First-principles data

According to DFT (PBEsol), ordered Zn0.5Hg0.5Se0.125S0.125Te0.75 (space group Cm) has an energy of mixing ΔE_mix (reference states: Zn2Hg2STe3 and Zn2Hg2SeTe3, both in space group R3m) of -0.242 meV/atom.